At the rev-vdW-DF2 level, the dissociation of adsorbed MoOCl3 into adsorbed MoCl3 and O on Mo/N-terminated β-Mo2N(001) (remark: it probably has a faster way to split) shows a transition-state Mo–O bond length for the bond being broken of 3.64 angstrom, a modulus of the imaginary harmonic frequency of the transition structure on a rigid slab of 106 cm⁻¹, a net Bader charge of the adsorbate at the transition state of -1.73 e and a zero-point energy contribution to the forward activation barrier of -0.04 eV.

At the ωB97X-D3(BJ) level, the transition state of the gas-phase protolysis Ir(EtCp)(chd) + CH3OH → Ir(CH3O)(chd) + EtCpH (singlet path; EtCpH: 1-ethylcyclopentadiene, chd: 1,3-cyclohexadiene) shows a length of the breaking Ir–C bond of 2.31 angstrom, a Mayer bond order of the breaking Ir–C bond of 0.93, a length of the breaking H–O bond of 1.21 angstrom, a Mayer bond order of the breaking H–O bond of 0.43, an Ir···O separation in the nascent bond of 2.04 angstrom and a MBO(Ir···O) for the bond being formed of 0.47.

At the HSE06-D3//r2SCAN+rVV10 level, SiH4 adsorbed on H-terminated Ge(100)-(2×1) with one H per dimer atom (non-dissociative adsorption, θ = 0.78 nm⁻²) (remark: not checked against measurements) shows an E_ads (negative for stable adsorption) of -0.32 eV.

At the HSE06 ΔSCF on r2SCAN+rVV10 geometries level, a Zr atom (bonded to 4 Cl, and to 3 O of the surface) of intact adsorbed ZrCl4 on clean α-Al2O3(0001) slab (adsorbate coverage of 0.73 per nm²) (remark: its lab check passed, but had no case like this; its calibration, in a metal, may not carry over; less sure, as electrons probably drifted into a level that the hole pulls down; less sure for a transition metal in a compound) shows a binding energy Eb of the zirconium 3d5/2 level with respect to the vacuum level of the surface without adsorbates (calibrated to one measured line) of 188.03 eV.

According to one-shot HSE06 on r2SCAN+rVV10 orbitals and geometries, an unsupported 8-cation-layer Hf0.5Zr0.5O2 (100) slab cleaved from the tetragonal P42/nmc phase (1 H2O adsorbed on each side of the slab per 37 Å² cell, Hf and Zr on alternating planes, indexed to a 3.6 × 3.6 × 5.2 Å bulk cell) (remark: this method missed its lab check; it may have no barrier to the lower form; sensitive to the arrangement of H; only metastable; the k-mesh can miss a band edge) has an ionisation energy from the bulk band edge (face with the higher vacuum level) of 8.59 eV and an ionization energy from the bulk VBM at the surface with the lower vacuum level of 7.54 eV.

According to r2SCAN + a Boltzmann size-effect model, CaCu5-type LaCu5 (space group P6/mmm) (averaged over orientations, single crystal with fully diffuse surfaces) (remark: not checked against measurements; its bulk resistivity comes from a calculation that missed its lab check; the phonons aren't converged) has a 295 K resistivity of a square nanowire, 5 nm × 5 nm cross-section of 51.4 uOhm cm, a 295 K resistivity of a square nanowire, 10 nm × 10 nm cross-section of 39.1 uOhm cm, a 295 K resistivity of a square nanowire, 20 nm × 20 nm cross-section of 32.9 uOhm cm and a 295 K resistivity of a square nanowire, 50 nm × 50 nm cross-section of 29.4 uOhm cm.

At the PBEsol ΔSCF on r2SCAN+rVV10 geometries level, an F atom (bonded to C; one of 3 alike) of intact adsorbed CF3 on bare Rh(111) (coverage 1.01 per nm²) (remark: not checked against measurements) shows a F 1s BE shift (after adding the work function of the surface without adsorbates, reference: F attached to H in HF vapor) of -3.34 eV.

According to HSE06-D3(BJ)//r2SCAN+rVV10 with a CCSD(T) cluster correction, the etch step (*Si)SiBr3 → *SiBr + SiBr2(g) (SiBr2 leaving; once the site has reacted with 2 HBr) on H-terminated Si(100)-(2×1) (one H per dimer atom) (supercell cross-section 1.18 nm²) (remark: r2SCAN+rVV10 missed its lab check on desorption; may include the relief of strain in an etched pit) has an energy of reaction to form the isolated products of 1.81 eV and a desorption energy of the gas-phase product of 0.54 eV.